Simulation summary

MgCd2Zn3Se6 [P3m1] by PBEsol -> directionally averaged hole effective mass (harmonic mean) 0.300 m0, VRH shear modulus G 19.81 GPa, Hill-averaged Young's modulus 53.17 GPa, elastic tensor component C11 86.59 GPa, elastic tensor component C12 41.06 GPa
Cs4Cd2SnSi [Amm2] by PET-OMat-S (machine-learned potential) -> bulk modulus B 11 GPa
ScInGaN₃ [P3m1], at a pressure of 3 GPa by SCAN0 -> calculated band gap 3.88 eV
V₄FeCo₅Al₂ [I4/mmm] by r2SCAN -> calculated band gap 0.00 eV
CdTe, shear strain of +4.5% between the [001] and [110] directions by HSE06 -> lowest Γ-point phonon frequency excluding acoustic modes (imaginary reported as negative) 134.2 1/cm
InGa₄P₂As₃ [R3m], under biaxial strain of +1.2% in the (0001) plane by r2SCAN -> lowest Γ-point phonon frequency excluding acoustic modes (imaginary reported as negative) 43.82 1/cm
MgHfIrGa [F4̄3m] by PBEsol+D3(BJ)-ATM (remark: doubtful) -> mean high-frequency relative permittivity 18.51, n∞ (orientational average) 4.302
Ba2LaRuO6 [R-3], +1.5% biaxial strain in the (0001) plane by r2SCAN (remark: not the ground state; without LO-TO splitting) -> top zone-centre optical mode 721 1/cm